DFT results

Formula, Symmetry, Case, Functional, Remark, Result
ZnSe, F-43m, "slip by 1/6[11-2] on the (111) plane, glide set, ε∥ = −2% (biaxial, in the slip plane, tension positive)", LDA on r2SCAN geometries, not checked against measurements, "unstable stacking fault energy γ_usf with relaxation only normal to the slip plane 884 mJ/m²; generalised stacking fault energy at complete slip, with relaxation restricted to the normal direction 14.8 mJ/m²"
CoSi2, Fm-3m, "freestanding 1.23-nm-thick (111)-oriented thin film, 12 atomic layers thick, terminated on each side by Si 0.77 Å above the next Co plane before relaxation, ordered top-side H adsorption at 8.2×10¹⁴ atoms/cm²", RPBE on rescaled r2SCAN geometries, -, density of states at the Fermi energy per conductor atom 0.464 states/(eV atom)
amorphous Si3N4 with 4.3 NH2 and 4.3 NH per nm², -, "reaction Mo(CO)6 → MoC6O6(NH2)* (in which the surface's Si-N bond parts, with what it took from the surface in brackets) at a full inhibitor layer of 1,2,4-triazole (bound by triazole + NH2* → C2H2N3* + NH3; 3.4 per nm²), 1.16 nm² cell, gas at 10 Pa", transition-state theory on HSE06-D3(BJ)//r2SCAN+rVV10, not checked against measurements; its edge-sharing tetrahedra may be unusually reactive; one patch of a glass that a learned potential made; the slab has a lower form; with estimated vibrations, "log10(net TOF / s⁻¹) at 150 °C, without competing reactions -16.7; log10(net TOF / s⁻¹) at 250 °C, without competing reactions -13.6; log10(net TOF / s⁻¹) at 350 °C, without competing reactions -11.5"
gaseous Zr(NMe2)(OH)2, -, name: (dimethylamido)dihydroxozirconium, r2SCAN-D4//ωB97X-D3(BJ), not checked against measurements, vertical ionization potential 5.97 eV; ionization energy (adiabatic) 5.88 eV; EA (vertical) -0.01 eV